r²SCAN run on O vacancy near the interface of SiO₂ on Si₀.₅Ge₀.₅(001) strained to Si, 0.9 Å into the Si0.5Ge0.5 from interface 1, total charge 0, reaction: among the atoms of Si-Si + NH3, a step that breaks N-H and forms Si-H (remark: one path at one site in one model; not checked against measurements) finished: formation energy of the initial state from the neutral site and gas-phase NH₃ = -0.32 eV, final-state energy relative to the isolated neutral site and gas-phase NH₃ = -0.76 eV
RPBE run on ordinary near-interfacial Si-Si bond in atomistic model 3 of SiO₂ on a Si(001) substrate, 1.6 Å into the Si from interface 1, total charge 0, reaction: Si-Si + NH3 → Si-NH2 + H-Si (remark: one path at one site in one model; not checked against measurements) finished: formation energy of the initial state from the neutral site and gas-phase NH₃ = 0.68 eV, final-state energy relative to the isolated neutral site and gas-phase NH₃ = 1.92 eV